Calculated properties

| Compound | Symmetry | System | lab value | Method | Remark | Result |
|---|---|---|---|---|---|---|
| K$_2$CdAsH | P2$_1$/m | Cd-site Ga ($\mathrm{Ga_{Cd}}$), site fraction 1/8 | - | DFT-HSE06 | doubtful: the k-mesh, or the interpolation on it, may be too coarse | theoretical widest gap near the Fermi level 1.376 eV; net spin moment of the cell 1 μB; largest spin moment on one atom 0.119 μB |
| YScCu | P4/nmm | neutral Cu antisite on the Sc site ($\mathrm{Cu_{Sc}}$), 24-site supercell | - | DFT-r2SCAN | - | density of states within about 0.4 eV of the Fermi level 1.044 states/eV per atom |
| V2MoAu | P4/nmm | (001) surface, 12.3 Å film | - | r²SCAN+SOC | doubtful: it includes the strain energy of another functional's geometry | surface energy 1.37 J/m² |
| Ti$_3$Al | I4/mmm | - | Ti3Al (P63/mmc): formation enthalpy -23.5 kcal/mol (298 K) | DFT (LDA) | doubtful: it includes the strain energy of another functional's geometry | formation energy -0.25 eV per atom |